Calculated properties

| formula | system | method | remark | quadrupole coupling C_Q of ⁷¹Ga [MHz] | field-gradient asymmetry η |
|---|---|---|---|---|---|
| a-InGaZnO4 (low density, 4.75 g/cc) | Ga atom (bonded to 4 O; 3.81 Å from the defect) at interstitial H (charge -1; as a hydroxyl; nearest metals Zn at 2.5 Å, In at 2.9 Å, Ga at 3.3 Å, Ga at 3.4 Å and Zn at 3.6 Å) | r²SCAN | such values missed their lab check; a learned potential made the glass; it may ionize in a larger cell; metals trap two of the electrons, and in HSE06 such forms are almost never as stable as charge +1 | -5.1 | 0.59 |